Ca3Ga2O6 in I4/mmm by r2SCAN (remark: has imaginary modes) => most imaginary phonon frequency -81 cm-1, highest phonon frequency 773 cm-1, highest longitudinal phonon frequency at gamma 768 cm-1
Tl4V2O7 (thallium pyrovanadate) in P-3m1, mobile electrons by r2SCAN with spin–orbit coupling => Seebeck coefficient at 300 K (doping 1e+18 per cm³) -558 μV/K, Seebeck coefficient at 300 K (doping 1e+19 per cm³) -360 μV/K, Seebeck coefficient at 300 K (doping 1e+20 per cm³) -167 μV/K, Seebeck coefficient at 300 K (doping 1e+21 per cm³) -37 μV/K